DFT results

| Compound | Space group | System | Theory | Remark | Result |
|---|---|---|---|---|---|
| V7Ge | Pm-3, cubic | - | PET-OMat-S (machine-learned potential) | - | bulk modulus B 179 GPa |
| Ag2CaSe2 | P-3m1, trigonal | - | vdW-DF2 | without LO-TO splitting | highest optical phonon frequency at Γ 168 1/cm |
| Nb4AuC2S | P-6m2 | - | OFR2 | doubtful: it includes the strain energy of another functional's geometry | formation energy -0.74 eV/atom |
| K3SH | Pm-3m, cubic | - | DFT (LDA) | - | computed min. direct gap 2.960 eV |
| Ag2La2O5 | C2/m, monoclinic | -1.5% biaxial strain in the (100) plane | hybrid DFT (HSE06) | - | atomic volume 15.0 Å3/atom |
| AgKSO4 | I-4, tetragonal | - | DFT-PBEsol | - | formation energy -1.41 eV/atom |
| Cu2La2SbP | P-6m2, hexagonal | - | DFT-PBEsol | - | lowest zone-center optical phonon frequency (negative if imaginary) 26.45 1/cm; basal-plane resistivity due to electron-phonon scattering at 300 K 73.43 μΩ cm; e-ph resistivity at 300 K (I ∥ c) 213.4 μΩ cm; dimensionless electron–phonon coupling λ_el-ph 0.733; electronic mean free path at T = 300 K 1.877 nm |
| ZrZnGa2 | P4/mmm | - | DFT (LDA) | doubtful: it includes the strain energy of another functional's geometry | formation energy -0.54 eV/atom |